Relaxed structures from a DFT study of Ni on In's site at the P core of the Lomer edge dislocation in InP (F-43m)

They can include metastable forms and reference structures, such as a clean host or a free molecule. Learned potentials proposed many of the starting structures, and made any amorphous part.

The defect in the dipole's cell (In279NiP280, charge +1, net moment 2 μB), relaxed in r2SCAN:
560
Lattice="20.6708 -20.9767 -2.0937 20.6722 20.9767 2.0832 0 0 16.707" pbc="T T T"
In 13.09 -12.516 -0.057
In 20.697 -18.759 -0.006
P 22.855 -17.255 -0.006
P 18.719 -17.21 -0.005
In 21.255 -12.773 -0.008
In 25.394 -12.798 -0.009
In 17.202 -12.652 -0.008
P 23.341 -11.26 -0.009
P 27.55 -11.338 -0.009
P 19.273 -11.202 -0.008
P 11.021 -11.104 -0.008
P 15.193 -11.147 -0.027
In 8.94 -6.937 0.003
In 13.102 -6.937 0.002
In 17.183 -6.84 -0.006
In 21.2 -6.739 -0.007
In 25.358 -6.726 -0.008
In 29.582 -6.638 -0.009
In 33.804 -6.639 -0.009
P 11.021 -5.57 0.025
P 6.938 -5.433 -0.001
P 15.104 -5.433 -0.003
P 19.116 -5.232 -0.006
P 23.232 -5.22 -0.007
P 27.414 -5.162 -0.008
P 35.972 -5.163 -0.01
P 31.693 -5.047 -0.009
In 9.652 -1.203 0.035
In 12.39 -1.203 0.035
In 1.568 -0.764 0.001
In 5.72 -0.841 0.006
In 16.323 -0.841 0.003
In 20.475 -0.765 -0.004
In 24.687 -0.729 -0.006
In 38.7 -0.728 -0.01
In 28.971 -0.634 -0.008
In 34.416 -0.634 -0.009
P 31.692 4.611 1.855
In 29.954 2.832 2.044
In 33.432 2.834 2.043
In 29.624 8.461 2.028
P 20.233 -20.207 2.083
In 23.123 -15.778 2.082
In 19.003 -15.743 2.082
P 25.28 -14.305 2.081
P 21.11 -14.246 2.082
P 17.121 -14.08 2.083
In 19.292 -9.756 2.08
In 23.363 -9.756 2.08
In 27.547 -9.786 2.08
In 11.021 -9.707 2.082
In 15.201 -9.737 2.066
P 8.92 -8.342 2.087
P 13.123 -8.341 2.086
P 17.248 -8.277 2.073
P 21.308 -8.219 2.081
P 25.448 -8.247 2.08
P 29.62 -8.194 2.08
In 11.021 -4.136 2.095
In 7.057 -4.016 2.089
In 14.986 -4.017 2.088
In 18.898 -3.769 2.084
In 23.017 -3.735 2.082
In 27.265 -3.649 2.082
In 36.121 -3.65 2.08
In 31.693 -3.495 2.08
P 9.073 -2.585 2.095
P 12.969 -2.586 2.094
P 5.254 -2.278 2.089
P 16.789 -2.278 2.086
P 20.877 -2.221 2.083
P 25.045 -2.201 2.081
P 38.341 -2.201 2.078
P 29.366 -2.1 2.082
P 34.021 -2.1 2.08
In 8.505 2.023 2.092
In 13.538 2.023 2.091
In 4.209 2.189 2.089
In 17.835 2.189 2.085
In 22.017 2.217 2.082
In 26.119 2.257 2.08
In 37.268 2.258 2.076
P 11.022 3.22 2.086
P 6.458 3.619 2.087
P 15.585 3.619 2.085
P 19.859 3.722 2.083
P 23.996 3.766 2.083
P 27.815 4.088 2.077
P 35.571 4.089 2.075
In 8.943 8.025 2.086
In 13.102 8.025 2.085
In 17.321 8.178 2.081
In 21.46 8.203 2.08
In 25.513 8.324 2.078
P 11.022 9.619 2.085
P 15.165 9.638 2.083
P 19.374 9.716 2.081
P 23.442 9.774 2.079
P 27.522 9.83 2.058
In 25.532 14.136 2.08
In 21.515 14.237 2.082
In 17.358 14.25 2.083
P 23.599 15.744 2.082
P 19.483 15.756 2.082
P 30.577 1.433 4.137
P 32.81 1.434 4.137
In 31.693 5.79 4.075
In 20.706 -18.76 4.17
P 22.862 -17.254 4.17
P 18.732 -17.207 4.171
In 21.264 -12.769 4.17
In 25.399 -12.796 4.171
In 17.214 -12.651 4.171
In 13.122 -12.467 4.164
P 23.348 -11.257 4.171
P 27.553 -11.336 4.169
P 19.282 -11.198 4.171
P 11.021 -11.105 4.172
P 15.226 -11.118 4.168
In 8.947 -6.932 4.172
In 13.096 -6.932 4.171
In 17.18 -6.852 4.164
In 21.201 -6.741 4.169
In 25.359 -6.726 4.169
In 29.584 -6.638 4.169
In 33.803 -6.638 4.167
P 11.021 -5.554 4.173
P 6.935 -5.441 4.172
P 15.108 -5.441 4.171
P 19.115 -5.241 4.168
P 23.234 -5.221 4.17
P 27.415 -5.163 4.17
P 35.971 -5.164 4.168
P 31.693 -5.046 4.169
In 9.652 -1.219 4.176
In 12.391 -1.219 4.176
In 1.568 -0.766 4.176
In 5.722 -0.841 4.176
In 16.321 -0.841 4.173
In 20.475 -0.766 4.171
In 24.686 -0.728 4.169
In 38.7 -0.728 4.165
In 28.978 -0.609 4.158
In 34.408 -0.609 4.156
P 7.936 0.621 4.175
P 14.106 0.621 4.173
P 3.753 0.741 4.176
P 18.289 0.741 4.172
P 22.481 0.77 4.171
P 26.698 0.837 4.17
P 36.689 0.838 4.166
In 11.022 4.821 4.174
In 6.655 5.116 4.175
In 15.389 5.115 4.172
In 19.591 5.198 4.171
In 23.712 5.233 4.17
In 27.696 5.513 4.169
In 35.691 5.514 4.167
P 8.92 6.456 4.174
P 13.124 6.455 4.173
P 17.435 6.671 4.172
P 21.605 6.73 4.171
P 25.594 6.896 4.169
P 29.6 7.126 4.155
P 33.786 7.126 4.153
In 11.022 11.183 4.173
In 15.168 11.19 4.172
In 19.353 11.22 4.17
In 23.424 11.221 4.167
In 27.514 11.239 4.152
P 17.267 12.729 4.171
P 25.467 12.7 4.159
P 13.095 12.782 4.173
P 21.407 12.758 4.169
In 19.699 17.242 4.171
In 23.817 17.208 4.172
P 21.838 18.755 4.171
P 29.369 -2.086 6.249
P 34.018 -2.086 6.247
P 31.693 4.496 6.222
In 29.593 8.51 6.249
P 20.236 -20.207 6.258
In 23.127 -15.778 6.258
In 19.008 -15.742 6.259
P 25.285 -14.308 6.26
P 21.114 -14.245 6.259
P 17.123 -14.08 6.261
In 19.297 -9.754 6.261
In 23.366 -9.753 6.259
In 27.55 -9.784 6.258
In 11.021 -9.704 6.26
In 15.217 -9.717 6.259
P 8.918 -8.341 6.257
P 13.125 -8.341 6.255
P 17.262 -8.263 6.261
P 21.313 -8.216 6.26
P 25.452 -8.245 6.259
P 29.621 -8.192 6.258
In 11.021 -4.14 6.254
In 7.057 -4.021 6.259
In 14.987 -4.021 6.258
In 18.895 -3.776 6.258
In 23.016 -3.735 6.258
In 27.269 -3.642 6.254
In 36.118 -3.642 6.252
In 31.694 -3.489 6.254
P 9.073 -2.59 6.254
P 12.97 -2.59 6.254
P 5.254 -2.281 6.261
P 16.789 -2.281 6.258
P 20.873 -2.226 6.258
P 25.044 -2.199 6.257
P 38.342 -2.199 6.254
In 8.507 2.023 6.257
In 13.537 2.023 6.255
In 4.213 2.189 6.262
In 17.831 2.189 6.258
In 22.009 2.216 6.258
In 26.102 2.257 6.259
In 37.285 2.258 6.255
In 29.921 2.779 6.251
In 33.466 2.779 6.251
P 11.022 3.22 6.26
P 6.461 3.619 6.262
P 15.582 3.619 6.26
P 19.852 3.722 6.26
P 23.982 3.769 6.26
P 27.806 4.079 6.257
P 35.581 4.08 6.255
In 8.944 8.025 6.261
In 13.1 8.025 6.26
In 17.317 8.18 6.261
In 21.452 8.207 6.259
In 25.501 8.325 6.258
P 11.022 9.62 6.262
P 15.162 9.64 6.261
P 19.367 9.719 6.261
P 23.433 9.778 6.258
P 27.489 9.858 6.253
In 25.535 14.125 6.25
In 17.357 14.25 6.261
In 21.514 14.236 6.258
P 23.6 15.736 6.255
P 19.482 15.755 6.259
In 20.709 -18.761 8.346
P 22.867 -17.256 8.347
P 18.735 -17.209 8.347
In 21.264 -12.77 8.348
In 25.399 -12.796 8.347
In 17.212 -12.649 8.349
P 23.348 -11.257 8.347
P 27.554 -11.337 8.346
P 19.282 -11.199 8.349
In 8.94 -6.945 8.346
In 13.104 -6.944 8.345
In 21.2 -6.739 8.348
In 25.361 -6.721 8.347
In 29.584 -6.634 8.346
In 33.803 -6.634 8.345
P 11.021 -5.577 8.323
P 15.104 -5.438 8.35
P 23.233 -5.219 8.348
P 27.418 -5.154 8.346
P 35.969 -5.154 8.344
P 31.693 -5.04 8.345
In 9.654 -1.201 8.31
In 12.39 -1.202 8.31
In 1.57 -0.767 8.349
In 5.721 -0.842 8.343
In 16.323 -0.842 8.34
In 20.473 -0.767 8.345
In 24.685 -0.728 8.346
In 38.702 -0.728 8.342
In 28.971 -0.628 8.345
In 34.416 -0.628 8.344
P 7.933 0.625 8.346
P 14.111 0.625 8.345
P 18.288 0.742 8.346
P 22.478 0.769 8.346
P 26.697 0.836 8.347
P 36.69 0.836 8.343
P 30.577 1.401 8.345
P 32.81 1.401 8.345
In 11.022 4.826 8.342
In 19.588 5.198 8.348
In 23.707 5.234 8.348
In 27.691 5.508 8.346
In 35.697 5.509 8.344
In 31.694 5.819 8.345
P 8.921 6.457 8.35
P 13.123 6.457 8.349
P 21.601 6.731 8.348
P 25.591 6.896 8.347
P 29.59 7.129 8.346
P 33.797 7.13 8.344
In 15.166 11.192 8.35
In 19.349 11.223 8.35
In 23.418 11.223 8.348
In 27.498 11.259 8.344
P 25.453 12.714 8.347
P 21.403 12.76 8.348
In 19.699 17.242 8.347
In 23.82 17.2 8.345
P 21.842 18.751 8.346
In 13.122 -12.467 8.357
P 11.021 -11.104 8.35
P 15.224 -11.115 8.353
In 17.179 -6.85 8.357
P 6.939 -5.437 8.351
P 19.112 -5.238 8.351
P 3.756 0.742 8.35
In 6.66 5.111 8.352
In 15.384 5.11 8.35
P 17.43 6.669 8.35
In 11.022 11.185 8.35
P 17.264 12.732 8.351
P 13.094 12.785 8.351
P 20.241 -20.205 10.436
In 23.126 -15.779 10.435
In 19.004 -15.743 10.436
P 25.284 -14.308 10.435
P 21.112 -14.248 10.436
P 17.121 -14.08 10.437
In 19.292 -9.756 10.438
In 23.362 -9.754 10.435
In 27.548 -9.785 10.434
In 11.021 -9.71 10.441
P 8.923 -8.339 10.441
P 13.12 -8.338 10.439
P 17.247 -8.276 10.447
P 21.307 -8.218 10.437
P 25.449 -8.246 10.434
P 29.62 -8.192 10.433
In 11.022 -4.199 10.412
In 7.048 -4.023 10.44
In 14.996 -4.023 10.439
In 18.893 -3.768 10.436
In 23.013 -3.733 10.436
In 27.267 -3.641 10.438
In 36.12 -3.642 10.436
In 31.694 -3.488 10.435
P 9.101 -2.608 10.383
P 12.942 -2.609 10.383
P 5.264 -2.27 10.44
P 16.78 -2.27 10.437
P 20.87 -2.219 10.436
P 25.041 -2.198 10.436
P 38.345 -2.198 10.432
P 29.368 -2.086 10.443
P 34.019 -2.086 10.441
In 8.526 2.02 10.426
In 13.518 2.019 10.424
In 4.22 2.19 10.435
In 17.824 2.19 10.431
In 22.006 2.216 10.434
In 26.101 2.257 10.434
In 37.286 2.258 10.431
In 29.921 2.779 10.438
In 33.467 2.779 10.438
P 11.022 3.229 10.433
P 6.474 3.611 10.443
P 15.57 3.611 10.441
P 19.848 3.721 10.436
P 23.98 3.768 10.435
P 27.805 4.079 10.435
P 35.582 4.079 10.433
In 8.945 8.026 10.438
In 13.099 8.025 10.437
In 17.316 8.18 10.438
In 21.452 8.206 10.437
In 25.504 8.327 10.436
In 29.593 8.509 10.442
P 11.022 9.621 10.438
P 15.161 9.64 10.438
P 19.367 9.719 10.438
P 23.433 9.777 10.436
P 27.491 9.861 10.439
In 25.537 14.127 10.443
In 21.515 14.237 10.437
In 17.355 14.255 10.438
P 23.603 15.739 10.439
P 19.483 15.758 10.437
In 15.199 -9.736 10.457
P 31.694 4.496 10.468
In 20.7 -18.758 12.526
P 22.86 -17.256 12.523
P 18.721 -17.21 12.523
In 21.256 -12.773 12.525
In 25.394 -12.797 12.523
In 17.202 -12.652 12.528
P 23.342 -11.26 12.523
P 27.551 -11.338 12.522
P 19.274 -11.203 12.526
P 11.022 -11.104 12.533
P 15.193 -11.146 12.548
In 8.947 -6.938 12.528
In 13.096 -6.938 12.527
In 17.184 -6.841 12.526
In 21.199 -6.739 12.524
In 25.357 -6.726 12.522
In 29.583 -6.638 12.522
In 33.804 -6.638 12.521
P 11.021 -5.556 12.526
P 6.942 -5.435 12.527
P 15.101 -5.435 12.526
P 19.115 -5.231 12.525
P 23.231 -5.219 12.524
P 27.414 -5.162 12.521
P 35.972 -5.163 12.52
P 31.693 -5.046 12.521
In 9.539 -1.366 12.526
In 12.504 -1.366 12.525
In 1.577 -0.765 12.53
In 5.731 -0.836 12.528
In 16.313 -0.836 12.525
In 20.467 -0.765 12.525
In 24.682 -0.727 12.525
In 38.705 -0.727 12.521
In 28.977 -0.609 12.534
In 34.41 -0.609 12.532
P 7.995 0.613 12.527
P 14.049 0.613 12.526
P 3.768 0.749 12.529
P 18.276 0.748 12.525
P 22.473 0.771 12.524
P 26.694 0.837 12.524
P 36.693 0.838 12.52
In 11.022 4.826 12.527
In 6.66 5.113 12.528
In 15.385 5.113 12.526
In 19.589 5.197 12.525
In 23.712 5.233 12.524
In 27.697 5.514 12.523
In 35.691 5.514 12.521
P 8.921 6.457 12.527
P 13.123 6.457 12.526
P 17.431 6.668 12.525
P 21.604 6.728 12.524
P 25.594 6.896 12.523
P 29.602 7.126 12.537
P 33.787 7.126 12.535
In 11.022 11.185 12.527
In 15.168 11.191 12.526
In 19.353 11.222 12.526
In 23.424 11.221 12.525
In 27.516 11.24 12.542
P 17.267 12.73 12.525
P 25.469 12.7 12.533
P 13.095 12.784 12.526
P 21.408 12.759 12.525
In 19.703 17.244 12.525
In 23.823 17.208 12.523
P 21.845 18.758 12.524
In 13.091 -12.515 12.578
P 30.577 1.433 12.553
P 32.811 1.433 12.552
In 31.694 5.79 12.615
P 20.232 -20.207 14.613
In 23.109 -15.778 14.612
In 18.968 -15.744 14.613
P 21.086 -14.251 14.612
P 25.273 -14.31 14.609
P 17.074 -14.083 14.613
In 19.293 -9.755 14.613
In 23.363 -9.755 14.611
In 27.548 -9.786 14.611
In 11.021 -9.7 14.616
In 15.212 -9.714 14.614
P 8.92 -8.332 14.618
P 13.122 -8.331 14.617
P 17.259 -8.263 14.613
P 21.309 -8.217 14.612
P 25.448 -8.247 14.611
P 29.62 -8.194 14.61
In 11.021 -4.198 14.639
In 7.047 -4.022 14.615
In 14.996 -4.022 14.613
In 18.892 -3.768 14.614
In 23.012 -3.734 14.612
In 27.263 -3.649 14.609
In 36.123 -3.649 14.608
In 31.694 -3.495 14.61
P 5.263 -2.269 14.616
P 16.78 -2.269 14.614
P 20.87 -2.219 14.613
P 25.041 -2.2 14.612
P 38.345 -2.2 14.608
P 29.365 -2.1 14.609
P 34.022 -2.1 14.608
In 8.524 2.021 14.629
In 13.519 2.021 14.627
In 4.216 2.191 14.623
In 17.828 2.191 14.619
In 22.015 2.218 14.614
In 26.118 2.257 14.614
In 37.27 2.258 14.61
In 29.955 2.834 14.646
In 33.433 2.833 14.646
P 11.022 3.229 14.62
P 6.471 3.611 14.613
P 15.573 3.611 14.611
P 19.855 3.721 14.613
P 23.994 3.766 14.611
P 27.815 4.088 14.614
P 35.573 4.088 14.613
In 8.944 8.025 14.617
In 13.101 8.025 14.616
In 17.321 8.179 14.614
In 21.46 8.203 14.614
In 25.513 8.324 14.614
P 11.022 9.62 14.615
P 15.164 9.638 14.614
P 19.374 9.716 14.614
P 23.442 9.774 14.613
P 27.523 9.829 14.634
In 25.531 14.135 14.611
In 21.516 14.238 14.613
In 17.359 14.251 14.613
P 23.6 15.746 14.612
P 19.484 15.757 14.613
P 9.101 -2.607 14.669
P 12.941 -2.607 14.669
In 29.625 8.46 14.664
P 31.695 4.611 14.835
P 7.933 0.626 16.709
P 14.109 0.626 16.707
P 3.754 0.743 16.707
P 18.289 0.742 16.703
P 22.482 0.77 16.701
P 26.701 0.832 16.7
P 36.686 0.833 16.696
P 30.579 1.385 16.698
P 32.808 1.386 16.698
In 11.022 4.827 16.712
In 6.653 5.111 16.704
In 15.392 5.111 16.701
In 19.607 5.198 16.702
In 23.748 5.232 16.701
In 27.766 5.53 16.699
In 35.621 5.531 16.697
Ni 31.694 5.805 16.698
P 8.917 6.456 16.705
P 13.127 6.456 16.704
P 17.442 6.666 16.7
P 21.63 6.725 16.701
P 25.642 6.893 16.7
P 29.823 6.975 16.7
P 33.565 6.976 16.697
In 11.022 11.184 16.704
In 15.168 11.19 16.702
In 19.353 11.221 16.701
In 23.422 11.222 16.7
In 27.503 11.262 16.699
P 17.267 12.729 16.702
P 25.457 12.714 16.699
P 13.095 12.783 16.703
P 21.406 12.759 16.701
In 19.703 17.243 16.702
In 23.823 17.208 16.701
P 21.845 18.758 16.701
